[GGA-PBE] In₅SrY₄(1 1 0) surface (P4/mmm, No. 123): surface energy = 0.76 J/m2
[GGA-PBE] AuTh₂(0 0 1) surface (I4/mcm, No. 140): surface energy = 1.09 J/m2
[r2SCAN meta-GGA] Dy2NiSi2 (Immm), (001) surface: surface energy = 1.65 J/m2
[GGA-PBE] barium disilicide (BaSi₂) (P6/mmm, No. 191), (11-21) surface plane: surface energy = 0.42 J/m2
[GGA-PBE] LaAlGe (I41md), (105) surface: surface energy = 0.93 J/m2
[r2SCAN meta-GGA] SrRu2Si2 (I4/mmm), (001) surface, another cut: surface energy = 1.19 J/m2
[r2SCAN meta-GGA] AgBa₂Ge(0 0 1) surface (Amm2, No. 38): surface energy = 0.32 J/m2
[r2SCAN meta-GGA] AuMg₃(11-20) surface (P6₃/mmc, No. 194): surface energy = 0.95 J/m2
[r2SCAN meta-GGA] Ge₂LaRh(1 3 1) surface (Cmcm, No. 63): surface energy = 1.06 J/m2
[GGA-PBE] Pb₃Y₅(10-10) surface (P6₃/mcm, No. 193): surface energy = 1.00 J/m2
[r2SCAN+rVV10] LuOF (R-3m), (0001) surface: surface energy = 0.15 J/m2
[r2SCAN+rVV10] NPoSr₃(1 0 0) surface (Pm-3m, No. 221): surface energy = 0.35 J/m2